{"formula": "Ca4OCl6", "sg": "P63mc, #186", "case": "S replacing O (SO), substituted fraction x = 1/4", "xc": "PBEsol", "energy of substitution [eV]": 3.32}
{"formula": "ordered AlSb0.75P0.25", "sg": "P-43m, #215", "xc": "HSE06", "computed largest energy gap near the Fermi level [eV]": 1.484, "computed energy gap between occupied and unoccupied states [eV]": 1.484}
{"formula": "(11-20)-oriented ordered In0.5Ga0.5O surface", "sg": "R-3m, #166", "case": "4.5 Å slab", "xc": "r²SCAN+D3(BJ)-ATM", "remark": "doubtful", "work function Φ [eV]": 4.31}
{"formula": "mercury bismuth arsenide HgBiAs", "sg": "P3m1, #156", "xc": "PET-OMat-S (machine-learned potential)", "remark": "doubtful: it relaxed to a cell whose proportions differ from the given one's by over 8%", "second-order elastic constant C44 [GPa]": 7.49, "Poisson's ratio (Voigt–Reuss–Hill average)": 0.339, "polycrystalline P-wave velocity [km s⁻¹]": 2.090, "speed of sound (shear waves, polycrystal) [km s⁻¹]": 1.032, "θD from elastic constants [K]": 111.5}
{"formula": "InGa5P6", "sg": "P2", "case": "neutral In-on-Ga antisite (site 2 of 3), 24-atom cell, from the pure elements", "xc": "PBEsol", "defect formation enthalpy ΔHf [eV]": 0.52}
{"formula": "palladium boride Pd2B", "sg": "Pnnm, #58", "case": "(001) face, 7.8 Å slab", "xc": "r²SCAN", "N(E) within ~0.2 eV of EF [states/eV per atom]": 0.406}
{"formula": "Fe6Co4PtNi intermetallic", "sg": "Amm2, #38", "case": "Ir replacing Co (IrCo) (next to 5 Co, 8 Fe and 1 Ni), substituted fraction x = 1/12", "xc": "PBEsol", "lattice parameter a [Å]": 2.691, "b [Å]": 6.399, "c-axis length [Å]": 16.08, "average of the 14 shortest interatomic distances from the doping site [Å]": 2.657, "relative change in volume per atom [%]": 1.224}
{"formula": "Ag2GeSbS4", "sg": "Pmn21, #31", "case": "Te replacing Sb (TeSb), substituted fraction x = 1/4", "xc": "HSE06", "N(E) within ~0.4 eV of EF [states/eV per atom]": 0.097}
{"formula": "NaCuS", "sg": "P63/mmc", "case": "neutral O interstitial, 24-atom cell, from the pure elements", "xc": "HSE06", "defect formation enthalpy ΔHf [eV]": -0.26}
{"formula": "SrZn3 intermetallic", "sg": "C2/m, #12", "case": "Li replacing Zn (LiZn) (site 3 of 3), substituted fraction x = 1/27", "xc": "GAM", "N(E) within ~0.4 eV of EF [states/eV per atom]": 0.512}
{"formula": "TaPt2 intermetallic", "sg": "Cmcm, #63", "case": "(001) face, 7.1 Å slab", "xc": "r²SCAN", "work function Φ [eV]": 4.84}
{"formula": "aluminum zirconium carbide Al4Zr2C5", "sg": "R-3m, #166", "case": "Bi replacing Zr (BiZr), substituted fraction x = 1/6", "xc": "optB86b-vdW", "N(E) within ~0.4 eV of EF [states/eV per atom]": 0.224}